First-principles data

When CsNbN2 [Fd-3m] is calculated with hybrid DFT (HSE06), the calculated minimum direct band gap is 2.57 eV. We ran a calculation of effective masses (r2SCAN on HSE06's structure, without spin-orbit coupling) on La<sub>2</sub>PbS<sub>4</sub> [I-42d] and found that its effective hole mass m<sub>h</sub>* along the direction of smallest mass is 1.02 mₑ, its highest hole effective mass in any crystal direction is 11.54 mₑ, its splitting between the top two valence bands at the VBM is 0.06 eV, its minimum energy separation to the next conduction band for states near the CBM is 0.37 eV, its minimum VB1–VB2 splitting over states near the VBM is 0.00 eV and its average effective mass of the heavier carrier (r2SCAN) is 1.47 mₑ. We ran r2SCAN with spin-orbit coupling on MgPb<sub>3</sub>Te<sub>5</sub>Zn [R3m] and found that its r²SCAN single-axis weight of the spin polarisation at the bottom of the conduction band is 50 %, its spin splitting at the bottom of the conduction band with the r2SCAN meta-GGA is 303 meV, its r2SCAN share of the spin texture along one axis near the VBM is 50 %, its r2SCAN spin splitting at the valence band maximum is 247 meV and its coefficient of the k-linear term in the conduction-band-edge spin splitting calculated with r2SCAN is 2.81 eV Å. When Br<sub>6</sub>HgSn<sub>2</sub> [C2/m] is calculated with r2SCAN+rVV10, the crystal density is 5.73 g/cm^3, the E<sub>compound</sub> − E<sub>competing</sub> phases is 6 meV atom⁻¹ and the crystal binding energy relative to isolated atoms is 2.57 eV per atom.